Simulation summary

| Crystal | Space group | System | Functional | Remark | Result | lab value |
|---|---|---|---|---|---|---|
| monoclinic Au4Cu3In intermetallic | C2/m | neutral Cu_Au, 32-site supercell | HSE06 | - | density of states within about 0.4 eV of the Fermi level 0.239 states/eV per atom | - |
| cubic ScHfIrPd intermetallic | F-43m | neutral Hf_Ir, 32-site supercell | r²SCAN+D3(BJ) | - | density of states within about 0.4 eV of the Fermi level 0.725 states/eV per atom | - |
| rocksalt tantalum carbide | - | Na_Ta, 1 of 27 replaced | HISS | - | density of states within about 0.4 eV of the Fermi level 0.211 states/eV per atom | - |
| tetragonal TiCoGe2 (titanium cobalt germanide) | P4/nmm | neutral V_Ti, 32-site supercell | HSE06 | - | density of states within about 0.4 eV of the Fermi level 0.359 states/eV per atom | - |
| HfNi4Al3 | R-3m | Zn substituting for Al (8-fold site), 1 in 12 | r²SCAN+SOC | - | density of states within about 0.4 eV of the Fermi level 0.509 states/eV per atom | - |
| orthorhombic Ti4NiAgAl6 intermetallic | Imm2 | neutral Ag_Ti (next to 8 Al, 2 Ni and 2 Ti), 24-site supercell | r2SCAN | - | density of states within about 0.4 eV of the Fermi level 0.653 states/eV per atom | - |
| Sc4Ag2ZnAl | R-3m | neutral Ag-on-Zn antisite, 32-atom cell | LDA | - | density of states within about 0.4 eV of the Fermi level 0.988 states/eV per atom | - |
| orthorhombic Hf5Sb3 (hafnium antimonide) | Fmmm | neutral H_i, 32-site supercell | r2SCAN | - | density of states within about 0.4 eV of the Fermi level 0.399 states/eV per atom | - |
| rhombohedral Ag2CuAl2 intermetallic | R-3m | - | PBEsol | - | density of states within about 0.4 eV of the Fermi level 0.308 states/eV per atom | - |
| HfAsP | P4/nmm | V substituting for Hf, 1 in 8 | PBEsol | - | density of states within about 0.4 eV of the Fermi level 0.349 states/eV per atom | - |
| cubic Mo6GaSi (molybdenum gallium silicide) | Pm-3 | W_Mo, 1 of 24 replaced | PBEsol | - | density of states within about 0.4 eV of the Fermi level 0.462 states/eV per atom | - |
| LaNi2In | Pmma | Ag substituting for In, 1 in 8 | BEEF-vdW | - | density of states within about 0.4 eV of the Fermi level 0.694 states/eV per atom | - |
| TiSn2TaSe8 | P2/m | - | rev-vdW-DF2 | - | density of states within about 0.4 eV of the Fermi level 0.388 states/eV per atom | - |
| tetragonal Pd5AgSi (palladium silver silicide) | P4/mmm | Pt_Pd (12-fold site), 1 of 20 replaced | PBEsol | - | density of states within about 0.4 eV of the Fermi level 0.585 states/eV per atom | - |
| monoclinic C4 Mo5 N4 Ta3 | Cm | - | PBEsol | - | density of states within about 0.4 eV of the Fermi level 0.308 states/eV per atom | - |
| D03 Fe3Ge | - | Pt_Fe (next to 8 Fe), 16.7% Pt doping | HSE06 | - | density of states within about 0.4 eV of the Fermi level 0.343 states/eV per atom; spin polarisation near the Fermi level -36.78 %; net spin moment of the cell 14.99 μB; largest spin moment on one atom 3.220 μB | - |
| orthorhombic IrNi3Ge2 (iridium nickel germanide) | Pmc21 | Si_Ge (next to 4 Ir and 5 Ni), 1 of 8 replaced | r²SCAN+rVV10 | - | density of states within about 0.4 eV of the Fermi level 0.367 states/eV per atom | - |
| triclinic AuCuSn2 intermetallic | P1 | neutral Cu_i, 24-site supercell | WC | - | density of states within about 0.4 eV of the Fermi level 0.364 states/eV per atom | - |
| cubic Laves phase TiCo2 | - | Al_Co, 1 of 16 replaced | r2SCAN | - | density of states within about 0.4 eV of the Fermi level 1.302 states/eV per atom | - |
| D019 MoIr3 | - | Mn_Mo, 1 of 6 replaced | HSE06 | - | density of states within about 0.4 eV of the Fermi level 0.380 states/eV per atom; spin polarisation near the Fermi level 5.55 %; net spin moment of the cell 4.677 μB; largest spin moment on one atom 4.217 μB | - |
| ZrP | R3m | neutral Zr interstitial, 28-atom cell | AM05 | - | density of states within about 0.4 eV of the Fermi level 0.375 states/eV per atom | - |
| rhombohedral Mg3Rh3Ge (magnesium rhodium germanide) | R-3m | neutral V_Ge, 28-site supercell | vdW-DF-cx | - | density of states within about 0.4 eV of the Fermi level 0.302 states/eV per atom | - |
| hexagonal Ge1 Ir2 Mg4 Si1 | P-6m2 | - | HSE06 | - | density of states within about 0.4 eV of the Fermi level 0.195 states/eV per atom | - |
| trigonal diiron silicide (Fe2Si) | P-3m1 | Ti_Fe (next to 2 Fe and 6 Si), 1 of 24 replaced | PBEsol | - | density of states within about 0.4 eV of the Fermi level 0.684 states/eV per atom; spin polarisation near the Fermi level 9.44 %; net spin moment of the cell 24.65 μB; largest spin moment on one atom 2.573 μB | - |
| tetragonal PtAgCu3 intermetallic | I4mm | neutral V_Pt, 45-site supercell | r²SCAN+D3(BJ) | - | density of states within about 0.4 eV of the Fermi level 0.336 states/eV per atom | - |
| orthorhombic Ta4NbV3C8 (tantalum niobium vanadium carbide) | Pmm2 | - | HSE06 | - | density of states within about 0.4 eV of the Fermi level 0.322 states/eV per atom | - |
| trigonal La3CoAl3Sn2 intermetallic | P31m | neutral Co_La, 27-site supercell | r2SCAN | doubtful | density of states within about 0.4 eV of the Fermi level 0.446 states/eV per atom; spin polarisation near the Fermi level 3.53 %; net spin moment of the cell 2.69 μB; largest spin moment on one atom 1.860 μB | - |
| ScGe2 | Cmcm | - | AM05 | doubtful | density of states within about 0.4 eV of the Fermi level 0.407 states/eV per atom | - |
| filled β-Mn-type Mo3Ni2N | - | - | r²SCAN+SOC | - | density of states within about 0.4 eV of the Fermi level 0.607 states/eV per atom | - |
| fcc iron | - | - | rMGGAC | - | density of states within about 0.4 eV of the Fermi level 0.793 states/eV per atom; spin polarisation near the Fermi level -72.80 %; largest spin moment on one atom 2.978 μB | ordered moment 0.7 μB (γ, for Fe, neutron diffraction) |
| TaW2SnS8 (tantalum tungsten tin sulfide) | - | 2D sheet | optPBE-vdW | - | density of states within about 0.4 eV of the Fermi level 0.300 states/eV per atom | - |
| tetragonal ZrTi2Fe3 intermetallic | P4/mmm | - | r²SCAN+rVV10 | doubtful | density of states within about 0.4 eV of the Fermi level 0.342 states/eV per atom | - |